{"formula": "CoNi2In", "sg": "I-4m2", "xc": "SevenNet-l3i5 (machine-learned potential)", "remark": "doubtful: it relaxed to a cell whose proportions differ from the given one's by over 8%", "lowest Γ-point phonon frequency excluding acoustic modes (imaginary reported as negative) [1/cm]": 116.5}